Task: estimate the HSE06 hybrid DFT result for C interstitial near the nitrided SiO2/4H-SiC interface on the polar faces (0.6 Å into the amorphous SiO2 from interface 2, the C face, (000-1), of 4H-SiC against nitrided SiO2, bonded to 1 C + 1 O at charge +2, bonded to 1 C + 1 O + 1 Si at charge -2) (remark: one site in one model; a metastable level; includes a wider rearrangement of the stack; this method missed its lab check; includes rebonding).
Answer: vertical level above valence band of 4H-SiC (charge +2 to +1) 2.10 eV, relaxation energy after the vertical transition (charge +2 to +1) 1.51 eV and mass-weighted displacement ΔQ between the charge states (+2/+1) 6.4 amu^½ Å